Calculated properties

transition-state theory on r²SCAN+rVV10 gives the reaction MoOCl4 → MoOCl3* + Cl* at a full inhibitor layer of 3-hexyne (bound by hexyne → C6H9* + ½ H2; 3.3 per nm²) on clean Mo(110) surface (lateral cell area 1.54 nm², under 10 Pa of gas) (remark: not checked against measurements; the adsorbed precursor is ionized, so this holds only at about one per cell; with estimated vibrations) a log10 of the forward rate per site in s⁻¹, ignoring the reverse reaction (400 °C) of 4.1. transition-state theory on HSE06-D3(BJ)//r²SCAN+rVV10 gives the reaction O-H* + Mo(C6H6)2 → O-Mo(C6H6)(C6H6·H)* at a full inhibitor layer of (dimethylamino)trimethylsilane (bound by SiMe3(NMe2) + H* → SiC3H9* + C2H7N; 2.8 per nm²) on non-crystalline SiO₂ with 4.1 surface OH groups per square nanometer (lateral cell area 1.45 nm², under 10 Pa of gas) (remark: not checked against measurements; a spectator ligand has slipped on or left its metal; a structure isn't fully relaxed; one patch of a glass that a learned potential made; the slab has a lower form; with estimated vibrations) a log10 of the forward rate per site in s⁻¹, ignoring the reverse reaction (250 °C) of -29.2. transition-state theory on optB88-vdW//r²SCAN+rVV10 gives the reaction CF3COOH → C2O2F3* + H* on non-crystalline Al₂O₃ with 7.2 surface OH groups per square nanometer (lateral cell area 1.11 nm², under 10 Pa of gas) (remark: r2SCAN+rVV10 missed its lab check on sticking probabilities; no saddle was found; one patch of a glass that a learned potential made; the slab has a lower form) a log10 of the forward rate per site in s⁻¹, ignoring the reverse reaction (250 °C) of 4.3. transition-state theory on r²SCAN+rVV10 gives the reaction Hf(NMe2)4 → Hf(NMe2)3* + NMe2* (Hf(NMe2)4 = tetrakis(dimethylamido)hafnium) on (110)-oriented W with a (2×1) superstructure of O in threefold hollows (one O per two surface W atoms) (lateral cell area 1.13 nm², under 10 Pa of gas) (remark: this method missed its lab check on sticking probabilities; no saddle was found; the adsorbed molecule has a nearly broken bond) a log10 of the forward rate per site in s⁻¹, ignoring the reverse reaction (250 °C) of 4.1. transition-state theory on r²SCAN+rVV10 predicts that the reaction BuPO3H2 → O2P(OH)Bu* + H* (by O-H scission, with the H going to the surface's N; BuPO3H2 = butylphosphonic acid) on pristine TiN(100) (lateral cell area 1.16 nm², under 10 Pa of gas) (remark: this method missed its lab check on sticking probabilities; no saddle was found; the adsorbed molecule has all but reacted) has a log10 of the forward rate per site in s⁻¹, ignoring the reverse reaction (250 °C) of 4.3.